Simulation summary

Task: estimate the r2SCAN+rVV10 result for a Co atom (bonded to 7 C) of intact adsorbed CoCp(CO)2 on amorphous Al2O3 with 7.2 F per nm² (coverage 0.90 per nm²) (remark: one small patch, and a learned potential made the glass; the surface is metastable, as it has a lower form; a bond of the surface opens).
Answer: minimum bond distance r_min(Co–C) 1.67 Å, max. Co-C bond distance 2.10 Å and height above the topmost non-hydrogen atom of the adsorbate-free surface 1.3 Å

Q: What does r2SCAN+rVV10 give for a Co atom (in C6H5CoO; bonded to 6 C, and to 2 Ir of the surface) of reacted CoCp(CO)2 (split into C6H5CoO (on Ir) and CO (on Ir)) on Ir(111), with a quarter layer of O in fcc hollows (2×2) (coverage 0.98 per nm²) (remark: other products may be lower)?
A: The minimum bond distance r_min(Co–C) is 1.80 Å, the max. Co-C bond distance is 2.09 Å, the cobalt–iridium bond distance to the surface is 2.52 Å and the height above the topmost non-hydrogen atom of the adsorbate-free surface is 1.0 Å.

Task: estimate the r2SCAN+rVV10 result for a Co atom (in C10H10Co2O4; bonded to 4 C, and to 3 Rh of the surface) of reacted dicobalt hexacarbonyl tert-butylacetylene (split into C10H10Co2O4 (on Rh) and 2 × CO (on Rh)) on bare Rh(111) (coverage 1.01 per nm²) (remark: other products may be lower).
Answer: minimum bond distance r_min(Co–C) 1.74 Å, max. Co-C bond distance 2.24 Å, smallest r(Co–Rh) to a substrate atom 2.48 Å, length of the longest bond from cobalt to surface rhodium 2.71 Å and height above the topmost non-hydrogen atom of the adsorbate-free surface 2.1 Å